Simulation summary

When tetragonal RbCd4Bi3 (#123) is calculated with r2SCAN, the formation enthalpy is -0.18 eV/atom.